First-principles data

formula & case & functional & remark & segregation energy of the most favorable segregation site, with respect to an interstitial site in bulk NiSi (negative for binding) [eV] \\
\hline
C interstitial at the (011) twin boundary in MnP-type NiSi & area per solute atom of 0.66 nm² & r²SCAN & not checked against measurements & -0.66 \\